Simulation summary

* Nb2PbC (P63/mmc): PET-OMat-S (machine-learned potential) formation energy -0.31 eV per atom
* orthorhombic Pt3Au6Zn2Hg (Cmm2): BEEF-vdW formation energy -0.08 eV per atom
* tetragonal Hg4SSeTe2 (I-42m): HSE06 (remark: doubtful: it includes the strain energy of another functional's geometry) formation energy -0.24 eV per atom
* tetragonal NbZr4Zn3 (P4/mmm): r²SCAN formation energy -0.22 eV per atom
* hexagonal Be5Hf (P6/mmm): RPA@r2SCAN formation energy -0.22 eV per atom
* SrCuAs (P63/mmc): PBEsol formation energy -0.81 eV per atom
* orthorhombic Ti6Hf2NbIn3 (Cmmm): r²SCAN formation energy -0.14 eV per atom
* VWSe2Te2 (P-6m2): vdW-DF-cx (remark: doubtful: it includes the strain energy of another functional's geometry) formation energy -0.39 eV per atom